clean cubic TaN(100) in a distorted geometry, surface Ta atom (bonded to 5 N, and to F of the adsorbate; 0.7 Å below the adsorbate-free surface's top heavy atom; one of 4 alike) beside reacted octafluorocyclobutane (split into C4F6 (on Ta) and 2 × F (on Ta)), surface coverage 0.65 nm⁻²
functional: RPBE ΔSCF on r2SCAN+rVV10 geometries
remark: its lab check passed, but had no case like this; the thin slab distorts; the surface is metastable, as it has a lower form; the slab is probably too thin, so it may be 0.4 eV off; other products may be lower
Ta 4f7/2 CLS relative to the substrate component: 0.02 eV

bare a-InGaZnO₄, Ta atom (bonded to 5 N, and to O of the surface) of intact adsorbed Ta(NMe2)5, surface coverage 0.86 nm⁻²
functional: r2SCAN ΔSCF on r2SCAN+rVV10 geometries
remark: not checked against measurements; one small patch, and a learned potential made the glass; partly dissociated, with a bond stretched by over 18%; at best metastable, as a reacted form is lower; a bond of the surface opens; less sure for a transition metal in a compound
core-level Ta 4f7/2 binding-energy shift (relative to Ta bonded to 5 N in gaseous Ta(NMe2)5): 1.29 eV
initial-state part of the Ta 4f7/2 shift (relative to Ta bonded to 5 N in gaseous Ta(NMe2)5): 2.08 eV
final-state (screening) part of the Ta 4f7/2 shift (relative to Ta bonded to 5 N in gaseous Ta(NMe2)5): -0.79 eV